1. CdCaC2O6 (No. 148): PBE0-1/3 onset of the high-absorption region (α ≥ 10/μm) 8.447 eV, reflectance R at λ = 589 nm 5.190 %, 589 nm refractive index 1.590, k (589 nm) 0.000, 193 nm refractive index 1.724, k (193 nm) 0.000
2. ordered Ga0.25Al0.75As0.5P0.5 (No. 6), uniaxial [010] strain of -4.5%: r²SCAN longest Al bond length in the first coordination shell 2.449 Å, mean strain normal to the load axis 1.033 %